{"formula": "orthorhombic Ta2Co3NiSi4", "sg": "C222", "case": "at the lattice parameters of Hf2Co3NiSi4", "xc": "DFT-r2SCAN", "elastic Debye temperature θ_D [K]": 437.3}
{"formula": "rhombohedral Al3S2", "sg": "R-3m", "xc": "DFT-PBEsol", "bulk modulus K [GPa]": 76}
{"formula": "In8As3Sb5", "sg": "C222", "case": "-0.8% uniaxial strain along [100]", "xc": "DFT-PBEsol", "mean density of states in a window of roughly ±0.4 eV centred on E_F [states/eV per atom]": 0.423, "uniaxial stress (tension positive) [GPa]": -0.503}
{"formula": "orthorhombic AgPS", "sg": "Pnma", "case": "applied [010]–[100] shear of +1.5%", "xc": "PET-OMAD-S (machine-learned potential)", "total energy per atom referenced to zero strain [meV per atom]": 0.124, "shear component of the stress tensor [GPa]": 0.150}
{"formula": "ZnAlNSe", "sg": "R3m", "xc": "DFT-PBEsol", "calculated band gap E_g [eV]": 0.00}
{"formula": "triclinic CuBiS", "sg": "P1", "xc": "DFT-r2SCAN", "a-axis length [Å]": 4.071, "b-axis lattice constant [Å]": 5.827, "lattice parameter c [Å]": 6.304, "crystal density [g/cm^3]": 7.045, "average nearest-neighbor distance [Å]": 2.400}
{"formula": "orthorhombic Sb2S3", "case": "applied [001]–[010] shear of +0.75%", "xc": "r²SCAN+D3(BJ)", "calculated smallest valence-to-conduction band gap at the same k-point [eV]": 1.588, "lab value": "unstrained Sb2S3 (Pnma): smallest direct gap = 1.72 eV (single crystal, direct, optical absorption)"}
{"formula": "rhombohedral KRhBr6", "sg": "R-3", "xc": "r²SCAN+SOC", "remark": "doubtful: a missing or small moment may come from starting with too little spin, or none", "mean density of states in a window of roughly ±0.2 eV centred on E_F [states/eV per atom]": 1.012}
{"formula": "monoclinic NaHS", "sg": "P21/m", "xc": "DFT-HSE06", "elastic Debye temperature θ_D [K]": 283.4}
{"formula": "trigonal Hf3Ta2WN6", "sg": "P3m1", "case": "ε_[11-20] = -1.5%, uniaxial", "xc": "PET-MAD-S 1.6 (machine-learned potential)", "total energy per atom referenced to zero strain [meV per atom]": 3.512, "uniaxial stress (tension positive) [GPa]": -6.965}
{"formula": "orthorhombic Be8Ta3Ti", "sg": "Fmmm", "xc": "DFT-HSE06", "mean atomic volume [A^3/atom]": 11.3}
{"formula": "cubic K6Bi2SC4O16", "sg": "Fd-3", "xc": "DFT-r2SCAN", "crystal density [g/cm^3]": 3.515, "average nearest-neighbor distance [Å]": 1.688, "a-axis length [Å]": 15.52, "mean distance between the potassium site and the 6 closest atoms [Å]": 2.708}
{"formula": "tetragonal Pb2MoWO8", "sg": "I-4", "xc": "TPSS", "hole effective mass (harmonic mean over directions) [m0]": 1.451}
{"formula": "rhombohedral TiVN2", "sg": "R-3m", "case": "ε_[11-20] = +2.4%, uniaxial", "xc": "GFN1-xTB (tight binding)", "mean atomic volume [A^3/atom]": 8.4}
{"formula": "tetragonal NbO", "sg": "P4/nmm", "xc": "SevenNet-0 (machine-learned potential)", "remark": "doubtful: the cell is unstable against strain in DFT", "bulk modulus K [GPa]": 209}
{"formula": "cubic Cs2NaCoC6N6", "sg": "Fm-3m", "case": "(001)-plane biaxial strain: +3.6%", "xc": "DFT-HSE06", "calculated band gap E_g [eV]": 6.74}